r²SCAN gives pyrochlore Ta₂Ca₂O₇ (remark: doubtful: two programs disagree under PBEsol) a static dielectric constant of 63. Experiment gives Ta2Ca2O7 (monoclinic weberite polytype) a static permittivity of 22.6 (ceramic, microwave frequency, corrected for porosity).

r²SCAN predicts that Li₂O [Fm3̄m, #225] ([001] axis strained uniaxially by +3%) has a static dielectric constant of 7. Experimentally, unstrained Li2O (Fm-3m) has a static permittivity of 6 (at 7-15 GHz, before irradiation, microwave cavity perturbation).

r²SCAN+D3(BJ) gives Au2Al2Se3Te [C2] (at 6 GPa) a static dielectric constant of 14.

BLYP gives LiBSe₂ [I4̄2d, #122] (pressurized to 1.5 GPa) a static dielectric constant of 8.

GGA-PBEsol gives SrPtTeO6 [P312] (-4.5% biaxial strain in the (0001) plane) a static dielectric constant of 9.

GGA-PBEsol predicts that Ag2VPO6 [C2/m] (at 8 GPa) has a static dielectric constant of 15.

GGA-PBEsol predicts that ZnCaP [C2/m, #12] (remark: doubtful) has a static dielectric constant of 19.

r²SCAN+D4 gives BeCd₂MgS₄ [Pm, #6] a static dielectric constant of 8.

r²SCAN predicts that NbSrNO₂ [P4mm, #99] (strained +1.5% in shear between [100] and [001]) has a static dielectric constant of 23.

GGA-PBEsol gives SnPdYLi [F4̄3m, #216] (remark: doubtful) a static dielectric constant of 26.

GGA-PBEsol predicts that Zn2PN3 [Cmc21] has a static dielectric constant of 11.

r²SCAN gives ordered Sr₀.₅Ba₀.₅O₂ [C2/m, #12] a static dielectric constant of 13.

r²SCAN predicts that K₄H₃F [I4/mmm, #139] (pressurized to 3 GPa) has a static dielectric constant of 6.

GGA-PBEsol predicts that ZrTi3N4O2 [Amm2] (remark: doubtful: it relaxed to a cell whose proportions differ from the given one's by over 8%) has a static dielectric constant of 28.

r²SCAN+D3(BJ) gives RbICl₂ [P6₃/mmc, #194] a static dielectric constant of 5.

r²SCAN gives Li3PSe4 [Pmn21] (at 3 GPa) a static dielectric constant of 7.